First-principles data

When Pd$_{2}$Si in Pnnm, no. 58 (at a pressure of 15 GPa) is calculated with GGA-PBEsol, the density of states within about 0.4 eV of the Fermi level is 0.315 states/eV per atom.